DFT results

* amorphous In-Ga-Zn-O (In:Ga:Zn = 2:3:1), O atom (bonded to 1 In and 2 Ga; 3.53 Å from the defect) at interstitial H (charge -1; as H on metal; nearest metals In at 1.8 Å, In at 2.1 Å, Ga at 2.7 Å, Ga at 2.8 Å and In at 3.2 Å): LAK on r²SCAN geometries (remark: such values missed their lab check; a learned potential made the glass; the structure isn't a minimum in HSE06; usually not the lowest form at this charge; includes a lasting rearrangement of the glass) ¹⁷O quadrupolar coupling constant C_Q 5.54 MHz
* amorphous In-Ga-Zn-O (In:Ga:Zn = 5:1:3), O atom (bonded to 1 Ga and 3 Zn; 2.76 Å from the defect) at an O vacancy (charge 0; the missing O was bonded to 1 In, 1 Ga and 1 Zn; nearest metals Ga at 1.4 Å, Zn at 1.6 Å, In at 2.1 Å, Zn at 3.3 Å and Zn at 3.4 Å): HSE06 on r²SCAN geometries (remark: such values missed their lab check; a learned potential made the glass) ¹⁷O quadrupolar coupling constant C_Q -3.51 MHz
* amorphous In-Zn mixed oxide with a molar In-to-Zn ratio of 1:2, O atom (bonded to 2 In and 2 Zn; 3.41 Å from the defect) at interstitial H (charge +1; as a hydroxyl; nearest metals Zn at 2.5 Å, Zn at 2.5 Å, Zn at 2.7 Å, Zn at 2.7 Å and In at 2.8 Å): HSE06 on r²SCAN geometries (remark: such values missed their lab check; a learned potential made the glass) ¹⁷O quadrupolar coupling constant C_Q -3.52 MHz
* amorphous In-Ga mixed oxide with a molar In-to-Ga ratio of 2:1, O atom (bonded to 3 In and 1 Ga; to 2 In and 1 Ga without the defect; 3.46 Å from the defect) at an O vacancy (charge +2; the missing O was bonded to 4 In; nearest metals In at 2.3 Å, In at 2.4 Å, In at 2.5 Å, In at 2.8 Å and In at 3.0 Å): DFT (r2SCAN) (remark: such values missed their lab check; a learned potential made the glass; the sign means little, as η is near 1) ¹⁷O quadrupolar coupling constant C_Q 3.06 MHz, quadrupole asymmetry parameter η 0.99
* amorphous In-Zn oxide (In:Zn = 5:1), O atom (bonded to 4 In; 3.22 Å from the defect) at interstitial H (charge -1; as a hydroxyl; nearest metals Zn at 2.4 Å, Zn at 2.4 Å, Zn at 2.5 Å, In at 2.5 Å and In at 3.1 Å): DFT (r2SCAN) (remark: such values missed their lab check; a learned potential made the glass; metals trap two of the electrons, and in HSE06 such forms are almost never as stable as charge +1; includes a lasting rearrangement of the glass) ¹⁷O quadrupolar coupling constant C_Q 1.39 MHz, quadrupole asymmetry parameter η 0.49
* amorphous Ga-Zn oxide (Ga:Zn = 1:5), O atom (bonded to 4 Zn at 1.93 to 2.02 Å), defect-free, quenched sample 5: LAK on r²SCAN geometries (remark: such values missed their lab check; a learned potential made the glass) ¹⁷O quadrupolar coupling constant C_Q 1.83 MHz
* amorphous Ga-Zn mixed oxide with a molar Ga-to-Zn ratio of 2:1, O atom (bonded to 1 Ga and 3 Zn at 1.90 to 2.03 Å), melt-quench model no. 5, without defects: r²SCAN with semicore states (remark: such values missed their lab check; a learned potential made the glass) ¹⁷O quadrupolar coupling constant C_Q 1.30 MHz
* amorphous In-Ga oxide (In:Ga = 1:5), O atom (bonded to 3 Ga; 3.66 Å from the defect) at interstitial H (charge -1; as a hydroxyl; nearest metals Ga at 2.4 Å, In at 2.6 Å, Ga at 2.7 Å, Ga at 2.9 Å and Ga at 2.9 Å): HSE06 on r²SCAN geometries (remark: such values missed their lab check; a learned potential made the glass; metals trap two of the electrons, and in HSE06 such forms are almost never as stable as charge +1) ¹⁷O quadrupolar coupling constant C_Q 4.59 MHz
* a-InGaZnO4 (cooling rate 270 K/ps), O atom (bonded to 1 Ga and 3 Zn; 2.89 Å from the defect) at an O vacancy (charge +2; the missing O was bonded to 1 In, 1 Ga and 1 Zn; nearest metals Zn at 1.9 Å, In at 2.2 Å, Zn at 2.5 Å, Ga at 3.1 Å and Zn at 3.4 Å): LAK on r²SCAN geometries (remark: such values missed their lab check; a learned potential made the glass; includes a lasting rearrangement of the glass) ¹⁷O quadrupolar coupling constant C_Q 1.78 MHz
* amorphous In-Ga-Zn-O (In:Ga:Zn = 10:1:1), O atom (bonded to 3 In and 1 Zn; 3.07 Å from the defect) at an O vacancy holding one H (charge +1; as H on metal; the missing O was bonded to 1 In, 1 Ga and 1 Zn; nearest metals Ga at 1.8 Å, Zn at 2.0 Å, In at 2.2 Å, In at 3.3 Å and In at 3.7 Å): DFT (r2SCAN) (remark: such values missed their lab check; a learned potential made the glass; the structure isn't a minimum in HSE06; the sign means little, as η is near 1) ¹⁷O quadrupolar coupling constant C_Q 1.48 MHz, quadrupole asymmetry parameter η 0.98
* amorphous In-Ga-Zn-O (In:Ga:Zn = 4:1:1), O atom (bonded to 3 In; 3.66 Å from the defect) at an O vacancy (charge +2; the missing O was bonded to 4 In; nearest metals In at 2.0 Å, In at 2.3 Å, In at 2.5 Å, In at 2.6 Å and In at 3.1 Å): DFT (r2SCAN) (remark: such values missed their lab check; a learned potential made the glass; includes a lasting rearrangement of the glass) ¹⁷O quadrupolar coupling constant C_Q 2.57 MHz, quadrupole asymmetry parameter η 0.67
* amorphous In-Ga-Zn-O (In:Ga:Zn = 1:4:1), O atom (bonded to 2 Ga and 1 Zn; 3.80 Å from the defect) at interstitial H (charge +1; as a hydroxyl; nearest metals Zn at 2.5 Å, Ga at 2.6 Å, In at 2.6 Å, Ga at 2.8 Å and Ga at 2.8 Å): HSE06 on r²SCAN geometries (remark: such values missed their lab check; a learned potential made the glass; includes a lasting rearrangement of the glass) ¹⁷O quadrupolar coupling constant C_Q 5.48 MHz
* amorphous In-Ga-Zn-O (In:Ga:Zn = 1:3:2), O atom (bonded to 1 Ga and 3 Zn; 2.69 Å from the defect) at interstitial H (charge -1; as a hydroxyl; nearest metals Ga at 2.5 Å, Zn at 2.5 Å, Zn at 2.6 Å, Ga at 2.7 Å and In at 2.9 Å): DFT (r2SCAN) (remark: such values missed their lab check; a learned potential made the glass; metals trap two of the electrons, and in HSE06 such forms are almost never as stable as charge +1; includes a lasting rearrangement of the glass) ¹⁷O quadrupolar coupling constant C_Q 2.95 MHz, quadrupole asymmetry parameter η 0.73
* amorphous In-Ga-Zn-O (In:Ga:Zn = 5:1:6), O atom (bonded to 2 In and 2 Zn; 3.85 Å from the defect) at interstitial H (charge -1; as H on metal; nearest metals Zn at 1.6 Å, In at 2.0 Å, In at 3.3 Å, In at 3.3 Å and Zn at 3.4 Å): LAK on r²SCAN geometries (remark: such values missed their lab check; a learned potential made the glass; usually not the lowest form at this charge) ¹⁷O quadrupolar coupling constant C_Q -2.32 MHz
* amorphous Ga-Zn oxide (Ga:Zn = 1:1), O atom (bonded to 2 Ga and 1 Zn; 1.98 Å from the defect) at an O vacancy holding two H (charge +2; as one H on metal and a hydroxyl; the missing O was bonded to 1 Ga and 2 Zn; nearest metals Ga at 1.7 Å, Zn at 2.1 Å, Zn at 2.1 Å, Zn at 2.9 Å and Zn at 3.8 Å): DFT (r2SCAN) (remark: such values missed their lab check; a learned potential made the glass) ¹⁷O quadrupolar coupling constant C_Q -3.53 MHz, quadrupole asymmetry parameter η 0.29
* amorphous Ga-Zn mixed oxide with a molar Ga-to-Zn ratio of 5:1, O atom (bonded to 3 Ga; 2.58 Å from the defect) at interstitial H (charge -1; as H on metal; nearest metals Zn at 1.7 Å, Ga at 1.7 Å, Ga at 2.6 Å, Ga at 2.6 Å and Ga at 3.3 Å): HSE06 on r²SCAN geometries (remark: such values missed their lab check; a learned potential made the glass; usually not the lowest form at this charge) ¹⁷O quadrupolar coupling constant C_Q 6.77 MHz
* amorphous In-Ga-Zn-O (In:Ga:Zn = 1:1:4), O atom (bonded to 1 In and 3 Zn; 3.03 Å from the defect) at an O vacancy with one H 3.6 Å away (charge -1; as H on metal; the missing O was bonded to 2 In and 2 Zn; the metals nearest to the vacant site are In at 1.8 Å, In at 2.1 Å, Zn at 2.3 Å, Zn at 2.4 Å and In at 3.5 Å): HSE06 on r²SCAN geometries (remark: such values missed their lab check; a learned potential made the glass; it may ionize in a larger cell; metals trap two of the electrons, and in HSE06 such forms are almost never as stable as charge +1; the sign means little, as η is near 1) ¹⁷O quadrupolar coupling constant C_Q -2.03 MHz
* amorphous In-Zn mixed oxide with a molar In-to-Zn ratio of 2:1, O atom (bonded to 4 In; to 3 In without the defect; 3.92 Å from the defect) at an O vacancy (charge 0; the missing O was bonded to 3 In and 1 Zn; nearest metals Zn at 1.8 Å, In at 1.8 Å, In at 2.5 Å, In at 2.7 Å and Zn at 3.8 Å): DFT (r2SCAN) (remark: such values missed their lab check; a learned potential made the glass) ¹⁷O quadrupolar coupling constant C_Q 2.20 MHz, quadrupole asymmetry parameter η 0.28
* amorphous In-Ga oxide (In:Ga = 3:1), O atom (bonded to 3 In at 2.11 to 2.17 Å), defect-free, quenched sample 6: LAK on r²SCAN geometries (remark: such values missed their lab check; a learned potential made the glass) ¹⁷O quadrupolar coupling constant C_Q 4.09 MHz
* amorphous In-Ga-Zn oxide (In:Ga:Zn = 2:1:1), O atom (bonded to 2 Ga and 2 Zn; to 1 In and 2 Ga without the defect; 2.35 Å from the defect) at interstitial H (charge -1; as H on metal; nearest metals In at 1.8 Å, Ga at 1.9 Å, Ga at 2.7 Å, Ga at 3.2 Å and In at 3.2 Å): DFT (r2SCAN) (remark: such values missed their lab check; a learned potential made the glass; the structure isn't a minimum in HSE06; usually not the lowest form at this charge; includes a lasting rearrangement of the glass) ¹⁷O quadrupolar coupling constant C_Q -2.10 MHz, quadrupole asymmetry parameter η 0.34
* amorphous In-Ga-Zn-O (In:Ga:Zn = 2:1:2), O atom (bonded to 3 In and 1 Ga; 3.80 Å from the defect) at an O vacancy (charge 0; the missing O was bonded to 2 In and 1 Ga; nearest metals In at 1.5 Å, In at 2.0 Å, Ga at 2.1 Å, Ga at 3.2 Å and Zn at 3.4 Å): DFT (r2SCAN) (remark: such values missed their lab check; a learned potential made the glass) ¹⁷O quadrupolar coupling constant C_Q 1.44 MHz, quadrupole asymmetry parameter η 0.23
* amorphous In-Ga-Zn-O (In:Ga:Zn = 1:2:1), O atom (bonded to 1 In and 2 Ga; to 2 In and 2 Ga without the defect; 2.82 Å from the defect) at an O vacancy (charge 0; the missing O was bonded to 2 Ga and 2 Zn; nearest metals Ga at 1.3 Å, Zn at 1.8 Å, Zn at 2.0 Å, Ga at 2.4 Å and Ga at 3.2 Å): DFT (r2SCAN) (remark: such values missed their lab check; a learned potential made the glass; includes a lasting rearrangement of the glass) ¹⁷O quadrupolar coupling constant C_Q -4.48 MHz, quadrupole asymmetry parameter η 0.82
* amorphous In-Ga-Zn-O (In:Ga:Zn = 3:1:1), O atom (bonded to 4 In; 3.25 Å from the defect) at an O vacancy with one H 2.2 Å away (charge -1; as H on metal; the missing O was bonded to 2 In and 1 Zn; the metals nearest to the vacant site are In at 1.6 Å, Zn at 1.7 Å, In at 2.4 Å, Ga at 3.3 Å and In at 3.5 Å): HSE06 on r²SCAN geometries (remark: such values missed their lab check; a learned potential made the glass; it may ionize in a larger cell; metals trap two of the electrons, and in HSE06 such forms are almost never as stable as charge +1) ¹⁷O quadrupolar coupling constant C_Q 2.26 MHz
* amorphous In-Zn mixed oxide with a molar In-to-Zn ratio of 1:3, O atom (bonded to 1 In and 3 Zn at 1.97 to 2.22 Å), melt-quench model no. 5, without defects: r²SCAN with semicore states (remark: such values missed their lab check; a learned potential made the glass) ¹⁷O quadrupolar coupling constant C_Q -2.08 MHz
* amorphous In2O3, O atom (bonded to 4 In; 3.42 Å from the defect) at interstitial H (charge -1; as a hydroxyl; nearest metals In at 2.3 Å, In at 2.6 Å, In at 2.7 Å, In at 2.9 Å and In at 3.0 Å): DFT (r2SCAN) (remark: such values missed their lab check; a learned potential made the glass; metals trap two of the electrons, and in HSE06 such forms are almost never as stable as charge +1; includes a lasting rearrangement of the glass) ¹⁷O quadrupolar coupling constant C_Q -2.28 MHz, quadrupole asymmetry parameter η 0.87
* amorphous In-Zn mixed oxide with a molar In-to-Zn ratio of 1:5, O atom (bonded to 1 In and 4 Zn; 3.63 Å from the defect) at an O vacancy holding one H (charge +1; as H on metal; the missing O was bonded to 2 In and 2 Zn; nearest metals Zn at 1.9 Å, In at 2.2 Å, In at 2.4 Å, Zn at 2.7 Å and Zn at 3.6 Å): DFT (r2SCAN) (remark: such values missed their lab check; a learned potential made the glass; the sign means little, as η is near 1) ¹⁷O quadrupolar coupling constant C_Q 2.79 MHz, quadrupole asymmetry parameter η 0.97
* amorphous In-Ga mixed oxide with a molar In-to-Ga ratio of 1:2, O atom (bonded to 1 In and 2 Ga at 1.82 to 2.19 Å), melt-quench model no. 7, without defects: LAK on r²SCAN geometries (remark: such values missed their lab check; a learned potential made the glass) ¹⁷O quadrupolar coupling constant C_Q 4.62 MHz
* amorphous In-Ga mixed oxide with a molar In-to-Ga ratio of 1:1, O atom (bonded to 3 In at 2.04 to 2.07 Å), melt-quench model no. 5, without defects: r²SCAN with semicore states (remark: such values missed their lab check; a learned potential made the glass) ¹⁷O quadrupolar coupling constant C_Q 4.49 MHz
* amorphous In-Ga-Zn-O (In:Ga:Zn = 4:2:3), O atom (bonded to 3 Ga; to 3 Ga and 1 Zn without the defect; 3.80 Å from the defect) at interstitial H (charge -1; as a hydroxyl; nearest metals Zn at 2.4 Å, In at 2.7 Å, In at 2.8 Å, In at 2.8 Å and Ga at 3.4 Å): HSE06 on r²SCAN geometries (remark: such values missed their lab check; a learned potential made the glass; it may ionize in a larger cell; metals trap two of the electrons, and in HSE06 such forms are almost never as stable as charge +1; includes a lasting rearrangement of the glass) ¹⁷O quadrupolar coupling constant C_Q 4.44 MHz
* amorphous Ga-Zn mixed oxide with a molar Ga-to-Zn ratio of 1:2, O atom (bonded to 1 Ga and 3 Zn; 3.54 Å from the defect) at interstitial H (charge -1; as a hydroxyl; nearest metals Zn at 2.3 Å, Zn at 2.4 Å, Zn at 2.6 Å, Zn at 2.7 Å and Ga at 3.0 Å): DFT (r2SCAN) (remark: such values missed their lab check; a learned potential made the glass; metals trap two of the electrons, and in HSE06 such forms are almost never as stable as charge +1; includes a lasting rearrangement of the glass; the sign means little, as η is near 1) ¹⁷O quadrupolar coupling constant C_Q -2.36 MHz, quadrupole asymmetry parameter η 0.98
* amorphous In-Ga-Zn-O (In:Ga:Zn = 2:1:3), O atom (bonded to 2 Ga and 1 Zn; to 1 Ga and 2 Zn without the defect; 2.22 Å from the defect) at an O vacancy (charge +2; the missing O was bonded to 2 Ga and 2 Zn; nearest metals Ga at 2.1 Å, Zn at 2.2 Å, Zn at 2.4 Å, Ga at 2.4 Å and Zn at 3.2 Å): DFT (r2SCAN) (remark: such values missed their lab check; a learned potential made the glass) ¹⁷O quadrupolar coupling constant C_Q 5.28 MHz, quadrupole asymmetry parameter η 0.53
* amorphous In-Ga-Zn-O (In:Ga:Zn = 3:2:1), O atom (bonded to 1 In, 1 Ga and 2 Zn; 2.76 Å from the defect) at an O vacancy with one H 2.9 Å away (charge -1; as H on metal; the missing O was bonded to 1 In, 1 Ga and 2 Zn; the metals nearest to the vacant site are Ga at 1.7 Å, In at 1.9 Å, Zn at 2.2 Å, Zn at 2.3 Å and In at 3.6 Å): DFT (r2SCAN) (remark: such values missed their lab check; a learned potential made the glass; it may ionize in a larger cell; metals trap two of the electrons, and in HSE06 such forms are almost never as stable as charge +1) ¹⁷O quadrupolar coupling constant C_Q -4.30 MHz, quadrupole asymmetry parameter η 0.14